DFT results

orthorhombic Al$_{3}$Ni$_{2}$La (#63) by DFT-r2SCAN -> temperature coefficient of resistivity at room temperature 0.37 % per K, 77 K resistivity 3.4 uOhm cm, resistivity of a 8 nm nanowire along the most favorable of the three axes at room temperature 33 uOhm cm, current-weighted carrier mean free path ℓ (300 K) 9.3 nm, transport relaxation time τ$_{tr}$ (Drude model, 300 K) 19 fs, electron thermal conductivity k$_{e}$ at room temperature (WF law) 32 W/(m·K)
monoclinic Sn$_{2}$Cd$_{2}$SbP$_{3}$ (#5), T = 300 K by r2SCAN+rVV10 -> phonon frequency at which cumulative κ$_{lat}$ reaches 50% of the total 30 cm⁻¹, phonon frequency at which cumulative κ$_{lat}$ reaches 90% of the total 78 cm⁻¹